Simulation summary

PBEsol on rescaled r2SCAN geometries gives the complex of two sulfur atoms replacing two copper atoms in Cu [Fm-3m, no. 225] (supercell of 108 sites, pair distance 4.45 Å, ideal sites 4.37 Å apart, 2 shared host neighbours) (remark: the same calculation in r2SCAN missed its lab check on indium's pairs in Cu and Ag; the interaction reaches far, so further shells and periodic images may matter) a binding energy E_b (positive values indicate an attractive interaction) of -0.061 eV.